- Ba4Ti3O10 [Fmm2]: r2SCAN+rVV10 with PBEsol's Born charges and ε∞ (remark: this method missed its lab check; functionals disagree over twofold along one direction; the cell is polar, so this may be a frozen ferroelectric's response) low-frequency dielectric constant (at 0 K) 45.2